{"compound": "ferroelectric orthorhombic hafnium(IV) oxide", "system": "Sr–Ta complex (Sr_Hf–Ta_Hf), charge 0, spin 1/2, about C1 symmetry, nucleus: O with 1 O at 2.08 Å, 2 Hf at 2.08 Å and 1 Sr at 2.32 Å, with the most spin", "method": "HSE06", "remark": "this charge is never the stable one; the electron may be partly the host's own", "local p-channel spin population (PAW-sphere projection) [electrons]": 0.512}
{"compound": "h-BN", "space_group": "P63/mmc", "system": "vacancy of B, at the measured lattice, charge 0, spin 1/2, about C2v symmetry, nucleus: N with 2 B at 1.41 Å, 2.76 Å from the atom with the most spin", "method": "HSE06", "remark": "may be spin-contaminated", "local p-channel spin population (PAW-sphere projection) [electrons]": -0.510}